hybrid DFT (HSE06) gives a Ta$_{\mathrm{Hf}}$-La$_{\mathrm{Hf}}$ pair in ferroelectric orthorhombic HfO$_{2}$ (charge -3, spin 1/2, about C1 symmetry, nucleus: La with 8 O at 2.23 to 2.57 Å, part of the defect, 3.59 Å from the atom with the most spin) (remark: hardly checked against measurements for such a metal; the electron may be partly the host's own; the isotropic part lacks core polarization) an isotropic ¹³⁹La hyperfine coupling a of 0.67 MHz and an axial ¹³⁹La hyperfine coupling b (A∥ = a + 2b) of 0.56 MHz.

hybrid DFT (HSE06) predicts that an O$_{\mathrm{i}}$-Hf$_{\mathrm{La}}$ pair in hexagonal La$_{2}$O$_{3}$ (charge +2, spin 1/2, about C1 symmetry, nucleus: La with 7 O at 2.32 to 2.73 Å, 2.65 Å from the atom with the most spin) (remark: the isotropic part lacks core polarization) has an isotropic ¹³⁹La hyperfine coupling a of 11.3 MHz and an axial ¹³⁹La hyperfine coupling b (A∥ = a + 2b) of 18.8 MHz.

PBEsol on HSE06 geometries predicts that a La$_{\mathrm{Zr}}$-La$_{\mathrm{Zr}}$ pair in HfZrO$_{4}$ [Pc] (polar orthorhombic phase, Hf and Zr in alternate (001) planes, charge -1, spin 1/2, about C1 symmetry, nucleus: La with 8 O at 2.23 to 2.97 Å, part of the defect, 5.79 Å from the atom with the most spin) (remark: this charge is never the stable one; the isotropic part lacks core polarization) has an isotropic ¹³⁹La hyperfine coupling a of -0.86 MHz and an axial ¹³⁹La hyperfine coupling b (A∥ = a + 2b) of 0.51 MHz.

DD-PBE0 on HSE06 geometries predicts that La on Hf's site next to Y on Hf's site in HfSiO4 [I41/amd] (charge 0, spin 1, about C1 symmetry, nucleus: La with 8 O at 2.29 to 2.48 Å, part of the defect, 4.84 Å from the atom with the most spin) (remark: the defect's images may have set the spin's place; the isotropic part lacks core polarization) has an isotropic ¹³⁹La hyperfine coupling a of 24.2 MHz and an axial ¹³⁹La hyperfine coupling b (A∥ = a + 2b) of 15.7 MHz.